[r2SCAN+rVV10] a free-standing (10-10) film of 12 cation layers cut from α (corundum, R-3c) Al2O3, indexed on a 4.8 × 4.8 × 13.0 Å cell, with 2 × (O replaced by 2 Cl) on each face per 62 Å² cell (remark: not checked against measurements): ⟨q_Bader⟩ of cations in cation layer 1 (surface layer = 1, average of both faces) = 2.47 e, ⟨q_Bader⟩ of cations in cation layer 2 (surface layer = 1, average of both faces) = 2.51 e, ⟨q_Bader⟩ of cations in cation layer 3 (surface layer = 1, average of both faces) = 2.52 e, ⟨q_Bader⟩ of cations in cation layer 4 (surface layer = 1, average of both faces) = 2.52 e, ⟨q_Bader⟩ of cations in cation layer 5 (surface layer = 1, average of both faces) = 2.52 e, ⟨q_Bader⟩ of cations in cation layer 6 (surface layer = 1, average of both faces) = 2.52 e
[HSE06] quartz (SiO2) [P3221, no. 154], C_Si-Zr_Si associate, most stable configuration of each charge state (remark: not checked against measurements): minimum principal component of the elastic dipole tensor for q = 0 (positive = expansive) = -7.3 eV, middle principal value of the elastic dipole tensor P_ij at q = 0 (positive = expands the crystal) = -2.8 eV, highest principal component of the elastic dipole tensor, P_max (charge state 0, positive for expansion of the host) = 5.9 eV
[optB88-vdW//rev-vdW-DF2] Langmuir–Hinshelwood step HI* + O* → OH* + I* on the (110) surface of Mo precovered with 10.7 O per nm², A = 1.12 nm² (remark: the same calculation in rev-vdW-DF2 missed its lab check on clean surfaces' barriers; the layer has a lower arrangement that the search missed): activation energy E_a (reference: reactants adsorbed separately) = 0.66 eV, reverse reaction barrier with respect to separately adsorbed products = 1.88 eV, ΔE_TS relative to the clean surface (gas-phase reference for both) = 1.11 eV
[PBEsol] metal-to-metal interface of bcc W(001) with an interfacial O dose of 3.3 × 10¹⁴ at/cm², bottom-to-top order, close-packed directions parallel (remark: the same calculation in r2SCAN missed its lab check; an idealized interface): separation energy per unit area at the weakest plane = 6.69 J/m^2
[B3LYP-D4/C-PCM with 12 explicit outer waters] [Pd(C3H4N2)2(H2O)2]2+ (solvent: water), square planar, singlet, ligand bound by 2 ring N, protonated at ring N ×2; ligand, in any protonation state: imidazole (remark: a structure keeps a stray imaginary mode): mean palladium–ring nitrogen bond length = 1.994 Å, mean palladium–oxygen distance for inner-sphere water ligands = 2.065 Å, no. of H-bonds donated to outer H₂O = 6, number of H-bonds accepted from outer-shell waters = 1
[r²SCAN] cubic BAs [F-43m, no. 216], As_B-H_i associate, defect charge of +1 (remark: such values missed their lab check, which had only other elements; one k-point can split like atoms by about 0.3 eV): ΔE_B(B 1s) w.r.t. perfect bulk (initial-state approx., 1 atom, 2.1 Å from defect center) = 0.25 eV, mean initial-state B 1s binding energy shift of 2 atoms at 2.2 Å from the defect centre, relative to the pristine crystal = 0.26 eV, mean initial-state B 1s binding energy shift of 3 atoms at 3.9 Å from the defect centre, relative to the pristine crystal = 0.27 eV, mean initial-state B 1s binding energy shift of 5 atoms at 4.1 Å from the defect centre, relative to the pristine crystal = 0.49 eV
[DD-PBE0 on HSE06 geometries] 4H-SiC, Hg_Si center, 4H polytype, charge +1, spin 3/2, on the hexagonal site of Si, about C3v symmetry, nucleus: Si with 4 C at 1.88 to 1.89 Å, 3.36 Å from the atom with the most spin, mean of 3 alike: atomic spin population (Voronoi partitioning) = -0.001 electrons
[r2SCAN with semicore states] amorphous mixed oxide of indium, gallium and zinc in the atomic proportions 3:1:1, Ga atom (bonded to 5 O at 1.86 to 2.05 Å), pristine, quenched model 5 (remark: such values missed their lab check; a learned potential made the glass): ⁷¹Ga quadrupole coupling C_Q (eQV_zz/h) = -6.7 MHz
[PBEsol] a-HfO2 with 6.7 surface OH sites per nm², band of the bend of OH bonded to two Hf (the 3rd highest in wavenumber of 5 such; one mode per cell) at the reacting site before the step O-HfCl3* + H2O → O-HfCl2(OH)* + HCl (earlier: HfCl4 binds at O-H and loses Cl as HCl), simulation cell of 1.2 nm² (remark: not checked against measurements; one small patch, and a learned potential made the glass): IR intensity per cell with the field normal to the surface = 12 km/mol
[RPBE//rev-vdW-DF2] the reaction SiHCl3* → SiCl3* + H* on Si-terminated MnP-type RhSi(011) (axes b < a < c) precovered with 3.8 CH2CHCH2 per nm², 1.58 nm² cell (remark: the layer has a lower arrangement that the search missed; the layer rearranges into a higher form than its reference, and a lower one may exist; further bonds break past the saddle): barrier height from the adsorbed reactant to the transition state = 0.54 eV
[LAK on r2SCAN geometries] amorphous mixed oxide of indium, gallium and zinc in the atomic proportions 3:2:1, O atom (bonded to 3 In and 1 Ga; 2.75 Å from the defect) at interstitial H (charge -1; as H on metal; nearest metals Ga at 1.6 Å, Ga at 2.9 Å, In at 3.0 Å, Zn at 3.5 Å and Ga at 3.5 Å) (remark: such values missed their lab check; a learned potential made the glass; usually not the lowest form at this charge): ¹⁷O quadrupolar coupling constant C_Q = -1.80 MHz
[r2SCAN on r2SCAN+rVV10 geometries] freestanding ZrO2 membrane with (101) faces and 6 cation layers, derived from the tetragonal P42/nmc polymorph, 1 silicon in place of zirconium per 91 Å² cell, second cation layer, clean surfaces, 1×2, Miller indices from a 3.6×3.6×5.2 Å cell (remark: the same calculation in r2SCAN+rVV10 missed its lab check): E_seg(Si) relative to a mid-film site (negative means segregation is preferred) = -0.271 eV per Si
[r²SCAN] a-GaZnO (Ga:Zn = 1:2), O atom (bonded to 1 Ga and 2 Zn; 1.56 Å from the defect) at interstitial H (charge +1; as a hydroxyl; nearest metals Zn at 2.3 Å, Zn at 2.5 Å, Ga at 2.6 Å, Zn at 2.8 Å and Zn at 2.9 Å) (remark: such values missed their lab check; a learned potential made the glass): ¹⁷O quadrupolar coupling constant C_Q = 3.33 MHz, EFG asymmetry parameter η = 0.41
[optB88-vdW//rev-vdW-DF2] CH2C(C)CH2 on aluminum-terminated D0₂₃-structured ZrAl3(110) (remark: the same calculation in rev-vdW-DF2 missed its lab check): energy of formation from CH4(g) and H2(g) = 3.94 eV
[harmonic transition-state theory on RPBE//rev-vdW-DF2] decomposition of adsorbed Ru(CH3)Cl(CO)3 to adsorbed RuCl(CO)3 and adsorbed CH3 on Al/Ru-terminated RuAl(110): log10 k_fwd (s⁻¹) at 200 °C = 3.5, log10 k_fwd (s⁻¹) at 300 °C = 5.2, log10 k_fwd (s⁻¹) at 400 °C = 6.4, log10 of the site-normalized backward rate constant in s⁻¹ at unit coverages, 300 °C = 5.3
[HSE06 on r2SCAN+rVV10 geometries] wurtzite Al0.67Sc0.33N with 8.33% Mg and 8.33% Si on the cation sublattice, zero stress, single Al24Sc16Si4Mg4N48 SQS, lowest-energy unconstrained switching path found, 48 f.u. reversed: theoretical energy gap (at the transition state) = 3.84 eV
[RPBE-D3//r2SCAN+rVV10] octafluorocyclobutane adsorbed on bare GaN(10-10), coverage 1.01 per nm², intact (remark: not checked against measurements): adsorption energy (negative if bound) = -0.33 eV
[HISS] Fe on Si's site near the interface of pseudomorphic Si0.75Ge0.25 on Si(001), 2.1 Å from the interface 1 plane, in Si0.75Ge0.25, coordinated to 4 Si (remark: one site in one model; shallow levels aren't counted): equilibrium trap charge state with the Fermi level at E_v of Si0.75Ge0.25 = 0.00 e, stable charge state at the CBM of Si0.75Ge0.25 = -2 e
[r2SCAN+rVV10] hydroxylated β-Ga2O3(010) with a terminal-OH coverage of 5.8 per nm² and a bridging-OH coverage of 5.8 per nm², reaction O-H* + GaI3 → O-GaI2* + HI (first ligand exchange), surface supercell of 1.37 nm²: transition-state interatomic distance of the H–I bond made in the reaction = 1.74 Å, transition-state interatomic distance of the Ga–O bond made in the reaction = 2.06 Å, R(O-H) in the transition-state geometry, bond broken = 1.68 Å, R(Ga-I) in the transition-state geometry, bond broken = 3.15 Å, lower bound on the magnitude of the imaginary frequency at the transition state = 176 cm⁻¹
[r2SCAN+rVV10] substrate-free Hf0.5Zr0.5O2 film with a thickness of 10 cation layers, cut parallel to the (111) plane of the polar Pca21 crystal, c as the polar axis, Hf layers alternating with Zr layers, 45 Å² surface cell with 1 H⁺ bound to the negative side and 1 OH⁻ to the positive side (remark: not checked against measurements): mean bond length in cation plane 7 from the P+ surface = 2.140 Å, mean bond length in cation plane 8 from the P+ surface = 2.139 Å, mean bond length in cation plane 9 from the P+ surface = 2.139 Å, mean bond length in cation plane 10 from the P+ surface = 2.119 Å
[optB88-vdW//rev-vdW-DF2] TiCpCl3 adsorbed on Si-terminated C54-TiSi2(111) precovered with 8.8 Si per nm², A = 1.82 nm² (remark: the same calculation in rev-vdW-DF2 missed its lab check on clean surfaces; the search may have missed a lower arrangement of the layer; the clean surface's cell may differ in width): weakening of adsorption relative to the clean surface (positive if weaker) = -0.10 eV
[rev-vdW-DF2//r2SCAN+rVV10] TaCl5/monolayer WS2, freestanding, undissociated, 0.72 molecules/nm² (remark: not checked against measurements): adsorption energy (negative if bound) = -0.42 eV
[RPBE] a 5-atom Fe cluster on bare NiAl(110), lowest form found, unreacted with the surface (remark: the same calculation in r2SCAN+rVV10 missed its lab check): binding energy per atom relative to isolated adatoms (positive = bound) = 0.45 eV, energy required to detach a single atom from the cluster onto the bare surface as an isolated adatom = 0.70 eV, ΔE per atom relative to bulk metal = 0.93 eV, E_b/n relative to isolated gas-phase atoms (positive = bound) = 3.34 eV, E_3 + E_2 − E_N (adsorbed clusters, N the total number of atoms) = 1.13 eV
[RPBE on r2SCAN geometries] an extra Pt atom in amorphous W50Si20N30, relaxed from the largest voids, mean over sites (remark: not checked against measurements; a learned potential made the glass): solution energy with bulk platinum as the reference state = -0.09 eV
[PBEsol on HSE06 geometries] bilayer of a-SiO2 on top of a-InGaZnO4, interstitial H (charge +1; 0.6 Å into the amorphous SiO2 from the interface; nearest its centre are H at 0.0 Å, O at 1.0 Å and O at 2.0 Å) in a stack (remark: atoms' shifts narrowly missed their lab check; one small model of the interface): defect-induced initial-state O 1s core-level shift for one atom 1.0 Å from the defect center = 2.75 eV, defect-induced initial-state O 1s core-level shift for one atom 2.0 Å from the defect center = 0.89 eV, defect-induced initial-state Si 2p core-level shift for one atom 2.3 Å from the defect center = 0.88 eV, defect-induced initial-state Zn 2p core-level shift for one atom 2.5 Å from the defect center = 0.97 eV, defect-induced initial-state O 1s core-level shift for one atom 2.7 Å from the defect center = 0.50 eV, defect-induced initial-state O 1s core-level shift for one atom 2.8 Å from the defect center = 0.69 eV
[G₀W₀@r2SCAN + r2SCAN+rVV10 relaxation energies] orthorhombic Sb2S3, Ti_i center (remark: a lower state may be missing; less sure for a partly filled d or f shell; not converged with the cell's size; not checked against measurements): (+4/+3) thermodynamic transition level above the valence band edge = 1.09 eV
[DD-PBE0 on HSE06 geometries] cubic Y2O3 [Ia-3], vacancy of O next to a vacancy of Y, charge 0, spin 1/2, on the Y site with 6 O at a mean 2.28 Å, about C1 symmetry, nucleus: O with 3 Y at 2.12 to 2.22 Å, 3.28 Å from the atom with the most spin (remark: this charge is never the stable one; the sign means little, as η is near 1): ¹⁷O quadrupole coupling constant = -1.39 MHz
[r2SCAN+rVV10 on rescaled rev-vdW-DF2 geometries] CoAl(110) slab with one Sc atom substituted at the Co site 4.1 Å below its Al/Co-terminated surface (remark: the same calculation in rev-vdW-DF2 missed its lab check on pure metals; the slab may have a lower magnetic state): E_f(Sc_Co) vs. solid Sc and FM bulk Co = 2.43 eV
[HISS] three-coordinated Si bonded to one Ge, one O and one Si near the interface of HfO2/SiO2 on Si0.75Ge0.25(001) biaxially strained to Si, 0.6 Å into the Si0.75Ge0.25 from interface 1, the upper (001) face of Si0.75Ge0.25 against SiO2, total charge -1, reaction: Si-H → bare Si + H in a nearby bond (remark: one path at one site in one model; the bonds that change differ from those named; the same calculation in HSE06 missed its lab check): energy of the transition state relative to the neutral passivated site alone and an electron at the conduction edge of Si0.75Ge0.25 = 2.80 eV, energy of the final state relative to the neutral passivated site alone and an electron at the conduction edge of Si0.75Ge0.25 = 2.19 eV
[HSE06 (relaxed in HSE06) + transition-state theory with r2SCAN prefactors] H interstitial in amorphous In-Ge-O (In:Ge = 5:1), realization no. 3 of the 155-atom cell (remark: a learned potential made the glass; the activation energy is too high, to judge by measurements on In-Ga-Zn oxides): common logarithm of the defect's diffusion coefficient in cm² s⁻¹, charge state +1, 100 °C = -17.6, common logarithm of the defect's diffusion coefficient in cm² s⁻¹, charge state +1, 200 °C = -14.1, common logarithm of the defect's diffusion coefficient in cm² s⁻¹, charge state +1, 300 °C = -11.7, common logarithm of the defect's diffusion coefficient in cm² s⁻¹, charge state +1, 400 °C = -10.2
[DD-RSH-CAM] tetragonal PbTiO3, Au_Ti center: shortest Au–O bond length, q = +1 = 1.91 Å, Au displacement from the ideal lattice site, charge state +1 = 0.39 Å, shortest Au–O bond length, q = 0 = 1.98 Å, Au displacement from the ideal lattice site, charge state 0 = 0.25 Å, shortest Au–O bond length, q = -1 = 1.98 Å, Au displacement from the ideal lattice site, charge state -1 = 0.26 Å
[PBEsol on r2SCAN geometries] hydrogen-terminated silicon (100)-(2×1) with singly capped dimer atoms and 6.8 × 10¹⁴ cm⁻² of iodine in place of hydrogen, recoil ejection of SiI from the surface, 1.18 nm² cell, 0 K, initial velocity along the outward normal given to the whole SiI unit, which is anchored by 3 Si-Si bonds and whose Si sits 2.45 Å below the top atom (remark: the same calculation in r2SCAN missed its lab check on differences between elements' cohesive energies): energy to remove a neutral SiI fragment to infinity without any relaxation = 5.96 eV